First-principles data

Q: What does r²SCAN+rVV10//rev-vdW-DF2 give for the dissociation of adsorbed HCN into adsorbed CN and H on Al/Co-terminated CoAl(110) with 14.3 preadsorbed Al atoms per nm² (simulation cell of 0.91 nm² in the surface plane) (remark: not checked against measurements; the slab's lower magnetic state isn't used)?
A: The surface reaction energy ΔE, each adsorbate in its own cell is -0.09 eV.

Task: estimate the r²SCAN+rVV10 result for the reaction Si-N + HCl → Si-Cl + H-N of one molecule with one Si-N bond in amorphous Si4O5N2 (mean over 3 typical bonds) (remark: this method missed its lab check on reaction energies; a learned potential made the glass; many such bonds gave no path; at some sites the attacked bond doesn't fully break).
Answer: energy of reaction from the separated gas molecule and glass, negative when energetically favored 0.85 eV

Q: What does rev-vdW-DF2//r²SCAN+rVV10 give for the ligand transfer F* + HCOOH → HCOO* + HF, which hands HCOO to a top Al atom (originally bonded to 2 O and 2 F) on am-Al2O3 with 7.2 F per nm² of surface (lateral cell area of 1.11 nm²) (remark: not checked against measurements; one patch of a glass that a learned potential made; the ligand ends on another atom; the surface is metastable, as it has a lower form)?
A: The ΔE (most strongly bound state found → separated products) is 1.25 eV.

Task: estimate the RPBE//rev-vdW-DF2 result for the surface dissociation step CH3CHCHC* + * → CH2CHCHC* + H* on Al/Ru-terminated RuAl(110) (remark: not checked against measurements).
Answer: surface reaction energy ΔE, each adsorbate in its own cell 0.10 eV

Task: estimate the RPBE//rev-vdW-DF2 result for the reaction SiH2OCH(CH3)2* → CH3CH(CH3)O* + SiH2* on Si/Ti-terminated C54-TiSi2(131) (axes a < b < c) (remark: not checked against measurements).
Answer: surface reaction energy ΔE, each adsorbate in its own cell -0.49 eV

Q: What does ωB97M-V//r²SCAN+rVV10 give for the reaction O-H* + O-VO(OiPr)2* → (O)2VO(OiPr)* + iPrOH (later ligand exchange; following O-H* + VO(OiPr)3 → O-VO(OiPr)2* + iPrOH; the grafted V is bonded to one O of the surface) on amorphous SiO2 surface with an OH density of 4.1 nm⁻² (1.45 nm² slab cell) (remark: not checked against measurements; one patch of a glass that a learned potential made)?
A: The E_rxn to fully separated products is 1.14 eV, the reaction energy with products still adsorbed is 0.51 eV and the energy of desorption of the gaseous product is 0.63 eV.

Q: What does rev-vdW-DF2 give for the bond scission of adsorbed CH3 that gives CH2* and H* on iridium (100) (remark: not checked against measurements)?
A: The surface reaction energy ΔE, each adsorbate in its own cell is -0.41 eV.

Task: estimate the RPBE//rev-vdW-DF2 result for the reaction CH4* → CH3* + H* on Al-terminated NiAl(100) (remark: not checked against measurements).
Answer: surface reaction energy ΔE, each adsorbate in its own cell -0.40 eV

Task: estimate the optB88-vdW//rev-vdW-DF2 result for Cl loss from SiH3Cl* to give SiH3* and Cl* on the Si-terminated (10-12) facet of TaSi2 already carrying 6.5 I adatoms per nm² (simulation cell of 1.53 nm² in the surface plane) (remark: not checked against measurements; the surface itself rearranges; an adsorbed state may be short-lived; the layer rearranges into a higher form than its reference, and a lower one may exist; the search may have missed a lower arrangement of the layer).
Answer: surface reaction energy ΔE, each adsorbate in its own cell 1.31 eV

Q: What does r²SCAN on r²SCAN+rVV10 geometries give for the reaction Al-O + HCl → Al-Cl + H-O of one molecule with one Al-O bond in Zr2Al2O7 in non-crystalline form (at one 1.85 Å bond chosen for a low-energy saddle point, where the Al under attack has 5 O neighbours and the leaving O has 1 Al and 3 Zr, its other bonds lying at 91°, 101° and 110° to this one) (remark: the same calculation in r2SCAN+rVV10 missed its lab check on reaction energies; a learned potential made the glass; other bonds change too; the search is unsure in glasses with a metal; the molecule falls apart with no barrier; the attacked bond doesn't fully break)?
A: The energy of reaction from the separated gas molecule and glass, negative when energetically favored is 0.73 eV.

Q: What does rev-vdW-DF2//r²SCAN+rVV10 give for the etch step *Ga + *AsH2 + HCl(g) → *Ga-Cl + AsH3(g) (HCl turning AsH2 into AsH3, with its Cl going to Ga; once the site has reacted with 2 HCl) on pristine In0.5Ga0.5As(110) (periodic slab with a lateral area of 1.46 nm²) (remark: not checked against measurements; other bonds change too; the alloy is an ordered stand-in)?
A: The reaction energy from separated reactants to separated products at the most favorable site found is -0.83 eV.

Q: What does optB88-vdW//rev-vdW-DF2 give for the reaction Al(N(CH3)2)3* → Al(N(CH3)2)2* + N(CH3)2* on Al/Cu-terminated η2-CuAl(001) (axes b < c < a) (remark: this method puts whole depositions too far uphill)?
A: The surface reaction energy ΔE, each adsorbate in its own cell is -0.31 eV.

Task: estimate the HSE06-D3(BJ)//r²SCAN+rVV10 with a ωB97M-V cluster correction result for the etch step (*Ge)2(*GeH)Ge(OCH3) + HCl(g) → (*Ge)2GeCl(OCH3) + *GeH2 (HCl breaking the Ge-Ge dimer bond) on Ge(100)(2×1) with two H atoms per dimer (one on each Ge) (periodic slab with a lateral area of 1.28 nm²) (remark: not checked against measurements).
Answer: energy of the product state with respect to the non-interacting reactants -0.74 eV

Q: What does RPBE//rev-vdW-DF2 give for the reaction Zr(MeCp)2* → Zr(cyclo[C(CH2)CHCHCHCH])(MeCp)* + H* on Al-terminated D023-ZrAl3(110) (remark: this method puts whole depositions too far uphill)?
A: The surface reaction energy ΔE, each adsorbate in its own cell is 0.62 eV.

Q: What does rev-vdW-DF2 give for HCOOH* → COOH* + H* on Rh(111) precovered with 1.3 hfac nm⁻² (1.57 nm² cell, hfac: hexafluoroacetylacetonate) (remark: not checked against measurements)?
A: The surface reaction energy ΔE, each adsorbate in its own cell is -0.62 eV.

Task: estimate the rev-vdW-DF2//r²SCAN+rVV10 result for the reaction Si2H6(g) → SiH3* + SiH3* (dissociative adsorption; SiH3 goes to the Ga adatom and SiH3 to the N rest atom) at an adatom and the nearest rest atom (bare Ga and bare N) on clean GaN(000-1) surface with gallium adatoms in a (2×2) arrangement (1.05 nm² slab cell) (remark: not checked against measurements).
Answer: energy change from the separated reactants to the product, at the best site located -3.30 eV

Task: estimate the optB88-vdW//rev-vdW-DF2 result for the reaction SiH2I2* → SiHI2* + H* on Si-terminated CoSi2(111) precovered with 6.3 I per nm² (1.12 nm² cell) (remark: not checked against measurements; the layer rearranges into a lower form than its reference; the layer has a lower arrangement that the search missed).
Answer: surface reaction energy ΔE, each adsorbate in its own cell 0.10 eV

Q: What does optB88-vdW//rev-vdW-DF2 give for the reaction Ni(Me-amd)* → Ni* + Me-amd* on Si-terminated NiSi2(111) precovered with 5.2 Cl per nm² (1.15 nm² cell, Me-amd: N,N'-dimethylacetamidinate) (remark: this method puts whole depositions too far uphill)?
A: The surface reaction energy ΔE, each adsorbate in its own cell is -0.07 eV.

Task: estimate the RPBE//rev-vdW-DF2 result for OH(ad) → H(ad) + O(ad) on the Si-terminated tetragonal WSi2(112) slab pre-dosed with 14.5 O per nm² (simulation cell of 1.24 nm² in the surface plane) (remark: not checked against measurements; the surface itself rearranges; the layer rearranges into a higher form than its reference, and a lower one may exist; the layer rearranges into a lower form than its reference; the layer has a lower arrangement that the search missed; may include a further rebuilding of the surface).
Answer: surface reaction energy ΔE, each adsorbate in its own cell 0.15 eV

Task: estimate the optB88-vdW//rev-vdW-DF2 result for the reaction Mo((CH3)3CN)2(N(CH3)2)2* → Mo((CH3)3CN)2(N(CH3)2)* + N(CH3)2* on Si-terminated Mo3Si(110) (remark: this method puts whole depositions too far uphill).
Answer: surface reaction energy ΔE, each adsorbate in its own cell -0.58 eV

Task: estimate the r²SCAN on r²SCAN+rVV10 geometries result for the reaction Si-H + HBr → Si-Br + H2 of one molecule with one Si-H bond in hydrogenated amorphous silicon-carbon alloy (a-SiC:H) with 42 at.% H (model composition Si40C44H60) (cleavage of one 1.49 Å bond chosen for a low-lying product, between an attacked Si bonded to 1 H and 3 C and a leaving H bonded to 1 Si) (remark: the same calculation in r2SCAN+rVV10 missed its lab check on reaction energies; the glass is a bond-switching model).
Answer: final-state energy relative to the free reactant molecule and pristine glass (by-product in the gas phase, negative if exoergic) -0.81 eV

Q: What does RPBE//rev-vdW-DF2 give for SiHF3* → SiF3* + H* on Si-terminated HfSi(210) (b < c < a) (remark: not checked against measurements)?
A: The surface reaction energy ΔE, each adsorbate in its own cell is 0.04 eV.

Q: What does rev-vdW-DF2 give for Mo(CO)2* → Mo(CO)* + CO* on Mo(110) precovered with 11.6 C atoms/nm² (simulation cell of 1.12 nm² in the surface plane) (remark: this method puts whole depositions too far uphill; the surface itself rearranges; the layer rearranges into a lower form than its reference; the layer has a lower arrangement that the search missed; the search may have missed a lower arrangement of the layer; may include a further rebuilding of the surface)?
A: The surface reaction energy ΔE, each adsorbate in its own cell is 0.49 eV.

Q: What does r²SCAN+rVV10//rev-vdW-DF2 give for PtO(cod)* → PtO* + cod* on the Pt(111) surface (cod: 1,5-cyclooctadiene) (remark: this method puts whole depositions too far uphill)?
A: The surface reaction energy ΔE, each adsorbate in its own cell is 0.58 eV.

Task: estimate the r²SCAN+rVV10//rev-vdW-DF2 result for SiF4* → SiF3* + F* on Ru/Si-terminated CsCl-type RuSi(110) with 14.4 Si/nm² preadsorbed (simulation cell of 0.97 nm² in the surface plane) (remark: not checked against measurements; the surface itself rearranges).
Answer: surface reaction energy ΔE, each adsorbate in its own cell -0.04 eV

Q: What does r²SCAN+rVV10 give for the ligand transfer O* + PCl3 → O-PCl2* + Cl*, which hands Cl to a top Y atom (originally bonded to 5 O) on bare bixbyite Y2O3(111) (1.94 nm² cell) (remark: not checked against measurements; the ligand ends on another atom)?
A: The reaction energy ΔE_r from the isolated reactants to the product is -3.71 eV and the product energy relative to the isolated reactants, at the most favourable site found is -4.17 eV.

Task: estimate the rev-vdW-DF2 on r²SCAN+rVV10 geometries result for the reaction Sn-O + HBr → Sn-Br + H-O of one molecule with one Sn-O bond in SnO2 in non-crystalline form (min. found across such bonds) (remark: the same calculation in r2SCAN+rVV10 missed its lab check on reaction energies; a learned potential made the glass; the search is unsure in glasses with a metal; includes a lasting rearrangement of the glass).
Answer: energy of reaction from the separated gas molecule and glass, negative when energetically favored 0.18 eV

Q: What does optB88-vdW//rev-vdW-DF2 give for SiH2N(CH3)2(ads) → N(CH3)2(ads) + SiH2(ads) on NiSi(010) (Ni–Si termination, axis order b < a < c) (remark: not checked against measurements)?
A: The surface reaction energy ΔE, each adsorbate in its own cell is -0.13 eV.

Q: What does optB88-vdW//rev-vdW-DF2 give for the reaction Hf(CH3)(NH3)Cp2* → Hf(CH3)(NH2)Cp2* + H* on Hf/N-terminated HfN(100) (remark: this method puts whole depositions too far uphill)?
A: The surface reaction energy ΔE, each adsorbate in its own cell is -2.30 eV.

Q: What does PBE0-D3(BJ) on r²SCAN+rVV10 geometries give for the reaction Zr-O + HBr → Zr-Br + H-O of one molecule with one Zr-O bond in ZrO2 in non-crystalline form (local geometry of one site selected for a low transition state: Zr–O 1.96 Å, Zr–O–Zr 146°, 6 O nearest neighbours at the attacked Zr, 2 Zr at the leaving O) (remark: the same calculation in r2SCAN+rVV10 missed its lab check on reaction energies; a learned potential made the glass; other bonds change too; the search is unsure in glasses with a metal)?
A: The energy of reaction from the separated gas molecule and glass, negative when energetically favored is -0.18 eV.

Task: estimate the RPBE//rev-vdW-DF2 result for the surface dissociation step CH3CH(CH3)O* + * → CH3CHCH3* + O* on N/Ti-terminated TiN(100) (remark: not checked against measurements).
Answer: surface reaction energy ΔE, each adsorbate in its own cell 0.31 eV

Task: estimate the PBE0-D3(BJ) on r²SCAN+rVV10 geometries result for the reaction Ta-O + H2S → Ta-SH + H-O of one molecule with one Ta-O bond in amorphous Ta2O5 (at one 1.9 Å bond picked as typical, with the attacked Ta bonded to 6 O, and the leaving O to 2 Ta at an angle of 141° to the bond) (remark: the same calculation in r2SCAN+rVV10 missed its lab check on reaction energies; a learned potential made the glass; other bonds change too; the search is unsure in glasses with a metal; the attacked bond doesn't fully break).
Answer: energy of reaction from the separated gas molecule and glass, negative when energetically favored 1.50 eV